DFT results

With r2SCAN, we obtain for an O atom (bonded to 1 In, 1 Ga and 1 Zn; 3.81 Å from the defect) at an O vacancy holding one H (charge -1; as H on metal; the missing O was bonded to 2 In and 1 Zn; nearest metals In at 1.8 Å, In at 1.8 Å, Zn at 2.0 Å, Ga at 3.0 Å and Ga at 3.4 Å) in amorphous InGaZnO4 (cooled at 3 K/ps) (remark: not checked against measurements; a learned potential made the glass; metals trap two of the electrons, and in HSE06 such forms are almost never as stable as charge +1; without the cell's charged background, about 0.2 eV higher per unit of positive charge; with the core hole its sign may differ) an O 1s binding energy shift without final-state effects, relative to the O average in the defect-free film of -0.24 eV and an initial-state O 1s core-level binding energy shift relative to the same atom in the defect-free structure of 0.01 eV.